DFT results

formula; symmetry; system; functional; spin density integrated over the atom's Voronoi cell [electrons]; d contribution to the site's PAW-sphere spin magnetisation [electrons]
monoclinic HfO2; P21/c; W on Hf's site next to Zr on Hf's site, charge 0, spin 1, about C1 symmetry, nucleus: Hf with 7 O at 2.04 to 2.25 Å, 3.42 Å from the atom with the most spin; HSE06; 0.006; 0.005